Calculated properties

Compound; Symmetry; Case; expt.; Method; Result
tetragonal Mg2TeS; I-42d; -; -; r²SCAN+rVV10; "calculated density 3.16 g/cm³; energy above the convex hull of competing phases 55 meV/atom; atomisation energy per atom 3.61 eV per atom"
CuMo2Cl7; P21/m; -; -; r2SCAN meta-GGA; magnetic moment per atom 0.00 Bohr magnetons per atom
monoclinic NaCoGeO4; P2/m; NSP calculation; -; r2SCAN meta-GGA; volume per atom 10.9 Å³/atom
cubic Cr6NiPt; Pm-3; -; -; r2SCAN meta-GGA; magnetic moment per atom 0.00 Bohr magnetons per atom
orthorhombic lutetium oxyhydroxide; Pnma; -; -; r2SCAN meta-GGA; volume per atom 9.3 Å³/atom
MgF2·5H2O; C2/c; -; -; r²SCAN+D3; E_f -1.50 eV per atom
tetragonal NaMgSb; P4/nmm; -; -; GGA-PBE; magnetic moment per atom 0.00 Bohr magnetons per atom
tetragonal CsMn2AsTe; I4mm; -; -; r²SCAN+rVV10; volume per atom 28.7 Å³/atom
cubic FeRuSb; F-43m; -; -; r²SCAN+rVV10; "maximum magnetic moment on an individual atom 3.09 μ_B; volume magnetization μ_0M 0.65 T; absolute spin polarisation at the Fermi level 100 %; lowest energy among non-FM spin configurations, referenced to FM 89 meV per magnetic atom"
CsMnPO4; R-3; -; -; r²SCAN+U; calculated bandgap energy 3.90 eV
orthorhombic RhPt2; Pnma; -; -; r2SCAN meta-GGA; volume per atom 14.9 Å³/atom
orthorhombic TlSc2F7; Cmmm; -; -; r²SCAN+rVV10; volume per atom 14.2 Å³/atom
trigonal MnFe3Si2; P-3m1; -; -; r2SCAN meta-GGA; magnetic moment per atom 0.51 Bohr magnetons per atom
orthorhombic indium oxyfluoride; Pbcm; -; -; HSE06 hybrid DFT; calculated bandgap energy 2.76 eV
orthorhombic vanadium dioxide; Pbcn; -; VO2 (α): formation enthalpy -713.7 kJ/mol, or -2.466 eV/atom (298 K); r2SCAN meta-GGA; E_f -2.63 eV per atom
RbP4N7; Pnma; -; -; r²SCAN+rVV10; compression modulus 138 GPa